Q: What does r²SCAN give for cobalt(II) telluride (CoTe) (P6$_3$/mmc, No. 194)?
A: The misfit strain for the best simple symmetry-preserving match to Ni(111) is 5.9 %.